First-principles data

the reaction RuO(PhEt)* → Ru(PhEt)* + O* on Ru(10-11) (PhEt: ethylbenzene) was studied in rev-vdW-DF2, where its Ru-O separation at the saddle point for the dissociating bond equals 2.40 Å, its imaginary frequency of the transition state (magnitude, rigid slab) equals 207 1/cm, its net charge on the adsorbate at the saddle point (Bader partitioning) equals -0.97 e and its E_ZPE(TS) − E_ZPE(IS) equals 0.04 eV.